Calculated properties

Zn₈N₄H₃F (C222, #21) was studied in HSE06, where its mean distance from H to its 4 nearest neighbours equals 2.043 Å.